scalar-relativistic PBE0 gives an isolated pair of neutral W and Re atoms (lowest electronic state found, relative to the separate atoms) (remark: not checked against measurements; lacks spin-orbit coupling, which matters here) a pair interaction energy at an interatomic distance of 1.1 Å of 159.9 eV, a pair interaction energy at an interatomic distance of 1.2 Å of 94.41 eV, a pair interaction energy at an interatomic distance of 1.3 Å of 54.49 eV, a pair interaction energy at an interatomic distance of 1.4 Å of 30.09 eV, a pair interaction energy at an interatomic distance of 1.5 Å of 15.33 eV and a pair interaction energy at an interatomic distance of 1.6 Å of 6.592 eV.

scalar-relativistic ωB97M-V gives a free pair of neutral bromine and platinum atoms (lowest-energy electronic solution found, vs. two non-interacting atoms) (remark: not checked against measurements) a pair interaction energy at an interatomic distance of 0.35 Å of 9319.3 eV, a pair interaction energy at an interatomic distance of 0.4 Å of 6411.9 eV, a pair interaction energy at an interatomic distance of 0.45 Å of 4523.0 eV, a pair interaction energy at an interatomic distance of 0.5 Å of 3219.7 eV, a pair interaction energy at an interatomic distance of 0.6 Å of 1694.8 eV and a pair interaction energy at an interatomic distance of 0.7 Å of 965.1 eV.

scalar-relativistic ωB97M-V predicts that a free pair of neutral oxygen and vanadium atoms (lowest-energy electronic solution found, vs. two non-interacting atoms) (remark: not checked against measurements) has a pair interaction energy at an interatomic distance of 0.125 Å of 9193.7 eV, a pair interaction energy at an interatomic distance of 0.15 Å of 6716.6 eV, a pair interaction energy at an interatomic distance of 0.2 Å of 3870.9 eV, a pair interaction energy at an interatomic distance of 0.25 Å of 2401.3 eV, a pair interaction energy at an interatomic distance of 0.3 Å of 1587.1 eV and a pair interaction energy at an interatomic distance of 0.35 Å of 1107.3 eV.

scalar-relativistic LDA gives an isolated pair of neutral Sr and Y atoms (lowest electronic state found, relative to the separate atoms) (remark: not checked against measurements) a pair interaction energy at an interatomic distance of 1.3 Å of 63.24 eV, a pair interaction energy at an interatomic distance of 1.4 Å of 43.43 eV, a pair interaction energy at an interatomic distance of 1.5 Å of 29.86 eV, a pair interaction energy at an interatomic distance of 1.6 Å of 20.43 eV, a pair interaction energy at an interatomic distance of 1.8 Å of 9.482 eV and a pair interaction energy at an interatomic distance of 2 Å of 4.390 eV.

scalar-relativistic ωB97M-V gives an isolated neutral La–La atom pair (lowest-energy electronic solution found, vs. two non-interacting atoms) (remark: not checked against measurements) a pair interaction energy at an interatomic distance of 1.4 Å of 78.49 eV, a pair interaction energy at an interatomic distance of 1.5 Å of 53.23 eV, a pair interaction energy at an interatomic distance of 1.6 Å of 35.42 eV, a pair interaction energy at an interatomic distance of 1.8 Å of 14.84 eV, a pair interaction energy at an interatomic distance of 2 Å of 4.700 eV and a pair interaction energy at an interatomic distance of 2.2 Å of -0.083 eV.

scalar-relativistic CCSD(T) gives a free pair of neutral technetium and bismuth atoms (lowest-energy electronic solution found, vs. two non-interacting atoms) (remark: not checked against measurements) a pair interaction energy at an interatomic distance of 0.5 Å of 4060.8 eV, a pair interaction energy at an interatomic distance of 0.6 Å of 2262.0 eV, a pair interaction energy at an interatomic distance of 0.7 Å of 1316.6 eV, a pair interaction energy at an interatomic distance of 0.8 Å of 782.1 eV, a pair interaction energy at an interatomic distance of 0.9 Å of 481.5 eV and a pair interaction energy at an interatomic distance of 1 Å of 308.1 eV.

scalar-relativistic ωB97M-V gives a free pair of neutral zirconium and thallium atoms (lowest-energy electronic solution found, vs. two non-interacting atoms) (remark: not checked against measurements) a pair interaction energy at an interatomic distance of 0.35 Å of 10881.3 eV, a pair interaction energy at an interatomic distance of 0.4 Å of 7496.5 eV, a pair interaction energy at an interatomic distance of 0.45 Å of 5245.7 eV, a pair interaction energy at an interatomic distance of 0.5 Å of 3744.0 eV, a pair interaction energy at an interatomic distance of 0.6 Å of 2055.9 eV and a pair interaction energy at an interatomic distance of 0.7 Å of 1206.8 eV.

scalar-relativistic LDA gives a free pair of neutral carbon and calcium atoms (lowest-energy electronic solution found, vs. two non-interacting atoms) (remark: not checked against measurements) a pair interaction energy at an interatomic distance of 0.1 Å of 8939.0 eV, a pair interaction energy at an interatomic distance of 0.125 Å of 6285.5 eV, a pair interaction energy at an interatomic distance of 0.15 Å of 4649.4 eV, a pair interaction energy at an interatomic distance of 0.2 Å of 2773.3 eV, a pair interaction energy at an interatomic distance of 0.25 Å of 1758.8 eV and a pair interaction energy at an interatomic distance of 0.3 Å of 1165.9 eV.

scalar-relativistic CCSD(T) gives a free pair of neutral helium and tungsten atoms (lowest-energy electronic solution found, vs. two non-interacting atoms) (remark: not checked against measurements; lacks spin-orbit coupling, which matters here) a pair interaction energy at an interatomic distance of 2 Å of 0.613 eV, a pair interaction energy at an interatomic distance of 2.2 Å of 0.387 eV, a pair interaction energy at an interatomic distance of 2.4 Å of 0.244 eV, a pair interaction energy at an interatomic distance of 2.6 Å of 0.150 eV, a pair interaction energy at an interatomic distance of 2.8 Å of 0.088 eV and a pair interaction energy at an interatomic distance of 3 Å of 0.048 eV.

scalar-relativistic PBE0 gives an isolated pair of neutral Ge and Sn atoms (lowest electronic state found, relative to the separate atoms) (remark: not checked against measurements) a pair interaction energy at an interatomic distance of 1.3 Å of 43.43 eV, a pair interaction energy at an interatomic distance of 1.4 Å of 27.69 eV, a pair interaction energy at an interatomic distance of 1.5 Å of 17.44 eV, a pair interaction energy at an interatomic distance of 1.6 Å of 10.65 eV, a pair interaction energy at an interatomic distance of 1.8 Å of 3.137 eV and a pair interaction energy at an interatomic distance of 2 Å of -0.274 eV.

scalar-relativistic LDA gives a free pair of neutral fluorine and copper atoms (lowest-energy electronic solution found, vs. two non-interacting atoms) (remark: not checked against measurements) a pair interaction energy at an interatomic distance of 1 Å of 27.32 eV, a pair interaction energy at an interatomic distance of 1.1 Å of 13.01 eV, a pair interaction energy at an interatomic distance of 1.2 Å of 4.490 eV, a pair interaction energy at an interatomic distance of 1.3 Å of -0.423 eV, a pair interaction energy at an interatomic distance of 1.4 Å of -3.128 eV and a pair interaction energy at an interatomic distance of 1.5 Å of -4.511 eV.

scalar-relativistic MP2 predicts that a free pair of neutral niobium and tungsten atoms (lowest-energy electronic solution found, vs. two non-interacting atoms) (remark: not checked against measurements) has a pair interaction energy at an interatomic distance of 0.9 Å of 356.5 eV and a pair interaction energy at an interatomic distance of 1 Å of 210.7 eV.

scalar-relativistic PBE0 predicts that a free pair of neutral lithium and cadmium atoms (lowest-energy electronic solution found, vs. two non-interacting atoms) (remark: not checked against measurements) has a pair interaction energy at an interatomic distance of 0.8 Å of 76.52 eV, a pair interaction energy at an interatomic distance of 0.9 Å of 49.13 eV, a pair interaction energy at an interatomic distance of 1 Å of 32.12 eV, a pair interaction energy at an interatomic distance of 1.1 Å of 21.57 eV, a pair interaction energy at an interatomic distance of 1.2 Å of 14.89 eV and a pair interaction energy at an interatomic distance of 1.3 Å of 10.54 eV.

scalar-relativistic PBE0 gives an isolated pair of neutral V and Ni atoms (lowest electronic state found, relative to the separate atoms) (remark: not checked against measurements) a pair interaction energy at an interatomic distance of 1.8 Å of -0.564 eV and a pair interaction energy at an interatomic distance of 2 Å of -1.181 eV.

scalar-relativistic PBE0 predicts that an isolated pair of neutral Si and Zn atoms (lowest electronic state found, relative to the separate atoms) (remark: not checked against measurements) has a pair interaction energy at an interatomic distance of 1.8 Å of 1.191 eV, a pair interaction energy at an interatomic distance of 2 Å of -0.299 eV and a pair interaction energy at an interatomic distance of 2.2 Å of -0.844 eV.

scalar-relativistic r2SCAN predicts that a free pair of neutral cobalt and thallium atoms (lowest-energy electronic solution found, vs. two non-interacting atoms) (remark: not checked against measurements; r2SCAN's free Co atom has a configuration that isn't the lowest in CCSD(T); lacks spin-orbit coupling, which matters here) has a pair interaction energy at an interatomic distance of 1.6 Å of 12.52 eV, a pair interaction energy at an interatomic distance of 1.8 Å of 4.046 eV, a pair interaction energy at an interatomic distance of 2 Å of 0.378 eV, a pair interaction energy at an interatomic distance of 2.2 Å of -1.252 eV and a pair interaction energy at an interatomic distance of 2.4 Å of -1.873 eV.

scalar-relativistic Hartree-Fock predicts that a free pair of neutral boron and platinum atoms (lowest-energy electronic solution found, vs. two non-interacting atoms) (remark: not checked against measurements) has a pair interaction energy at an interatomic distance of 0.2 Å of 6187.5 eV, a pair interaction energy at an interatomic distance of 0.25 Å of 3798.4 eV, a pair interaction energy at an interatomic distance of 0.3 Å of 2493.7 eV, a pair interaction energy at an interatomic distance of 0.35 Å of 1692.5 eV, a pair interaction energy at an interatomic distance of 0.4 Å of 1177.1 eV and a pair interaction energy at an interatomic distance of 0.45 Å of 840.3 eV.

scalar-relativistic ωB97M-V predicts that a free pair of neutral boron and rhodium atoms (lowest-energy electronic solution found, vs. two non-interacting atoms) (remark: not checked against measurements) has a pair interaction energy at an interatomic distance of 0.125 Å of 10304.0 eV, a pair interaction energy at an interatomic distance of 0.15 Å of 7461.1 eV, a pair interaction energy at an interatomic distance of 0.2 Å of 4400.0 eV, a pair interaction energy at an interatomic distance of 0.25 Å of 2821.3 eV, a pair interaction energy at an interatomic distance of 0.3 Å of 1861.3 eV and a pair interaction energy at an interatomic distance of 0.35 Å of 1263.9 eV.

scalar-relativistic Hartree-Fock predicts that an isolated pair of neutral Co and Re atoms (lowest electronic state found, relative to the separate atoms) (remark: not checked against measurements) has a pair interaction energy at an interatomic distance of 0.7 Å of 713.9 eV, a pair interaction energy at an interatomic distance of 0.8 Å of 398.6 eV and a pair interaction energy at an interatomic distance of 0.9 Å of 231.5 eV.

scalar-relativistic LDA predicts that an isolated pair of neutral He and Li atoms (lowest electronic state found, relative to the separate atoms) (remark: not checked against measurements) has a pair interaction energy at an interatomic distance of 2 Å of 0.179 eV, a pair interaction energy at an interatomic distance of 2.2 Å of 0.135 eV, a pair interaction energy at an interatomic distance of 2.4 Å of 0.098 eV, a pair interaction energy at an interatomic distance of 2.6 Å of 0.068 eV, a pair interaction energy at an interatomic distance of 2.8 Å of 0.044 eV and a pair interaction energy at an interatomic distance of 3 Å of 0.027 eV.

scalar-relativistic CCSD(T) gives an isolated pair of neutral Cs and Ir atoms (lowest electronic state found, relative to the separate atoms) (remark: not checked against measurements; lacks spin-orbit coupling, which matters here) a pair interaction energy at an interatomic distance of 1.2 Å of 136.3 eV, a pair interaction energy at an interatomic distance of 1.3 Å of 86.20 eV, a pair interaction energy at an interatomic distance of 1.4 Å of 54.28 eV, a pair interaction energy at an interatomic distance of 1.5 Å of 33.72 eV, a pair interaction energy at an interatomic distance of 1.6 Å of 20.41 eV and a pair interaction energy at an interatomic distance of 1.8 Å of 6.322 eV.

scalar-relativistic ωB97M-V gives a free pair of neutral hydrogen and iron atoms (lowest-energy electronic solution found, vs. two non-interacting atoms) (remark: not checked against measurements) a pair interaction energy at an interatomic distance of 0.25 Å of 394.3 eV, a pair interaction energy at an interatomic distance of 0.3 Å of 259.3 eV, a pair interaction energy at an interatomic distance of 0.35 Å of 174.9 eV, a pair interaction energy at an interatomic distance of 0.4 Å of 120.8 eV, a pair interaction energy at an interatomic distance of 0.45 Å of 85.30 eV and a pair interaction energy at an interatomic distance of 0.5 Å of 61.40 eV.

scalar-relativistic MP2 predicts that an isolated pair of neutral Li and W atoms (lowest electronic state found, relative to the separate atoms) (remark: not checked against measurements) has a pair interaction energy at an interatomic distance of 0.4 Å of 694.0 eV, a pair interaction energy at an interatomic distance of 0.45 Å of 497.3 eV, a pair interaction energy at an interatomic distance of 0.5 Å of 362.9 eV and a pair interaction energy at an interatomic distance of 0.6 Å of 203.9 eV.

scalar-relativistic ωB97M-V gives an isolated pair of neutral O and Zr atoms (lowest electronic state found, relative to the separate atoms) (remark: not checked against measurements) a pair interaction energy at an interatomic distance of 1 Å of 36.12 eV, a pair interaction energy at an interatomic distance of 1.1 Å of 17.93 eV, a pair interaction energy at an interatomic distance of 1.2 Å of 7.013 eV, a pair interaction energy at an interatomic distance of 1.3 Å of 0.146 eV, a pair interaction energy at an interatomic distance of 1.4 Å of -3.987 eV and a pair interaction energy at an interatomic distance of 1.5 Å of -6.329 eV.